Calculated properties

Formula, Space group, Case, Functional, Remark, Result, experimental value
Al5PAsSb3, No. 160, -, r2SCAN meta-GGA, -, lowest q = 0 optical phonon frequency ν_opt (minus sign if imaginary) 43.38 cm^-1, -
ZrHf2Ru, No. 99, -, DFT (PBEsol), -, lowest q = 0 optical phonon frequency ν_opt (minus sign if imaginary) 97.93 cm^-1; phonon resistivity ρph perpendicular to c at T = 300 K 27.80 μΩ·cm; e-ph resistivity at 300 K (I ∥ c) 47.42 μΩ·cm; electron-phonon mass enhancement parameter λ 0.682; mean free path of electrons at 300 K 3.423 nm, -
Al2B4N3P3, No. 21, uniaxial strain ∥ [100]: +3%, r2SCAN meta-GGA, -, lowest q = 0 optical phonon frequency ν_opt (minus sign if imaginary) 179.2 cm^-1; average lattice thermal conductivity at 300 K 25.64 W/m-K; Tr(κL)/3 at 300 K with zero isotopic mass variance 25.84 W/m-K, -
Ba2Rh2Si3Ge3, No. 5, -, r2SCAN meta-GGA, -, lowest q = 0 optical phonon frequency ν_opt (minus sign if imaginary) 80.66 cm^-1, -
MgCd3SSe3, No. 160, (0001) plane strained biaxially by -1%, DFT (PBEsol), -, lowest q = 0 optical phonon frequency ν_opt (minus sign if imaginary) 27.78 cm^-1, -
BaIrF6 (barium hexafluoroiridate(IV)), No. 166, -, SevenNet-0 (machine-learned potential), -, lowest q = 0 optical phonon frequency ν_opt (minus sign if imaginary) -53.66 cm^-1, -
MgCd2HgS4, No. 6, "uniaxial strain ∥ [001]: +2.4%, transverse dimensions constant", DFT (PBEsol), -, lowest q = 0 optical phonon frequency ν_opt (minus sign if imaginary) 31.16 cm^-1, -
Sc4GaN5, No. 71, -, SevenNet-0 (machine-learned potential), -, lowest q = 0 optical phonon frequency ν_opt (minus sign if imaginary) 109.8 cm^-1, -
LaAgCdSb2, No. 156, -, DFT (PBEsol), -, lowest q = 0 optical phonon frequency ν_opt (minus sign if imaginary) 42.14 cm^-1, -
AsSeBr, No. 186, -, rev-vdW-DF2, -, "lowest q = 0 optical phonon frequency ν_opt (minus sign if imaginary) 22.21 cm^-1; average lattice thermal conductivity at 300 K 3.217 W/m-K; κL (⊥ c, 300 K) 4.462 W/m-K; Tr(κL)/3 at 300 K with zero isotopic mass variance 3.237 W/m-K", -
LaOBr (lanthanum oxybromide), No. 129, pressure: 1.5 GPa, PET-OMAD-S (machine-learned potential), -, lowest q = 0 optical phonon frequency ν_opt (minus sign if imaginary) 65.94 cm^-1, -
BaScSiF, No. 129, (100) plane strained biaxially by -1.5%, r2SCAN meta-GGA, -, lowest q = 0 optical phonon frequency ν_opt (minus sign if imaginary) 65.30 cm^-1, -
NbVO5, Ama2, +3.6% biaxial strain in the (001) plane, r2SCAN+D3(BJ)-ATM, -, lowest q = 0 optical phonon frequency ν_opt (minus sign if imaginary) 28.72 cm^-1; average high-frequency dielectric constant 3.462; long-wavelength index of refraction (isotropic average) 1.861, -
Hf2SiC, No. 194, -, r2SCAN meta-GGA, -, lowest q = 0 optical phonon frequency ν_opt (minus sign if imaginary) 64.47 cm^-1, -
SiSn, No. 186, (0001) plane strained biaxially by -1.5%, GFN1-xTB (tight binding), -, lowest q = 0 optical phonon frequency ν_opt (minus sign if imaginary) 25.86 cm^-1, -
Cr2Mn, Cmcm, "+1.6% biaxial strain in the (010) plane, other dimensions held", CHGNet 0.3.0 (machine-learned potential), -, lowest q = 0 optical phonon frequency ν_opt (minus sign if imaginary) 27.44 cm^-1, -
Cd4S2SeTe, No. 160, uniaxial strain ∥ [1-100]: +0.75%, DFT (PBEsol), -, lowest q = 0 optical phonon frequency ν_opt (minus sign if imaginary) 23.87 cm^-1, -
1T-Gd2CCl2, P-3m1, -, rVV10, -, lowest q = 0 optical phonon frequency ν_opt (minus sign if imaginary) 79.65 cm^-1, -
Sr2InO3Cl, No. 129, with the lattice vectors of Ba2InO3Cl, DFT (PBEsol), -, lowest q = 0 optical phonon frequency ν_opt (minus sign if imaginary) -89.29 cm^-1; average high-frequency dielectric constant 3.790; long-wavelength index of refraction (isotropic average) 1.947; birefringence (ne − no) -0.057, -
Cs2LiWF6, No. 225, -, DFT (PBEsol), -, lowest q = 0 optical phonon frequency ν_opt (minus sign if imaginary) 48.04 cm^-1, -
K2LiIrCl6, I4/m, on the lattice of Rb2LiIrCl6, r2SCAN meta-GGA, -, lowest q = 0 optical phonon frequency ν_opt (minus sign if imaginary) -26.21 cm^-1, -
LiCuHgSiS4, I-4, -, PET-MAD-S 1.6 (machine-learned potential), -, lowest q = 0 optical phonon frequency ν_opt (minus sign if imaginary) 49.93 cm^-1, -
MgO (magnesium oxide), No. 225, uniaxial strain ∥ [110]: +0.8%, DFT (PBEsol), -, lowest q = 0 optical phonon frequency ν_opt (minus sign if imaginary) 375.8 cm^-1, -
NiAuTe, No. 216, -, r2SCAN meta-GGA, -, lowest q = 0 optical phonon frequency ν_opt (minus sign if imaginary) 92.26 cm^-1, -
B3AlP3As, No. 38, -, GFN1-xTB (tight binding), -, lowest q = 0 optical phonon frequency ν_opt (minus sign if imaginary) -62.68 cm^-1, -
BaO (barium oxide), No. 194, pressure: 2 GPa, r2SCAN meta-GGA, -, lowest q = 0 optical phonon frequency ν_opt (minus sign if imaginary) 71.83 cm^-1, -
Au5Ag, No. 65, uniaxial strain ∥ [010]: -0.5%, r2SCAN meta-GGA, -, lowest q = 0 optical phonon frequency ν_opt (minus sign if imaginary) 61.71 cm^-1, -
Na2CuAs, Cmcm, "+2% uniaxial strain along [001], other dimensions held", DFT (PBEsol), -, lowest q = 0 optical phonon frequency ν_opt (minus sign if imaginary) 87.99 cm^-1, -
KTaAs2, No. 122, -, vdW-DF2, -, lowest q = 0 optical phonon frequency ν_opt (minus sign if imaginary) 31.11 cm^-1, -
Mg3Nb2O8, No. 12, uniaxial strain ∥ [001]: -4.5%, r2SCAN meta-GGA, -, lowest q = 0 optical phonon frequency ν_opt (minus sign if imaginary) 124.2 cm^-1, -
HfPt3S8, P-3m1, -3% biaxial strain in the (0001) plane, r2SCAN+D3(BJ), doubtful, lowest q = 0 optical phonon frequency ν_opt (minus sign if imaginary) 20.01 cm^-1, -
SrSO4 (strontium sulfate), No. 141, -, r2SCAN meta-GGA, -, "lowest q = 0 optical phonon frequency ν_opt (minus sign if imaginary) 82.55 cm^-1; average lattice thermal conductivity at 300 K 6.501 W/m-K; κL (⊥ c, 300 K) 4.890 W/m-K; κL along the c axis at 300 K 9.724 W/m-K; Tr(κL)/3 at 300 K with zero isotopic mass variance 6.602 W/m-K", "SrSO4 (celestite, Pnma): thermal conductivity = 1.88 W/(m K) (single crystal, 273 K, crystal orientation unknown)"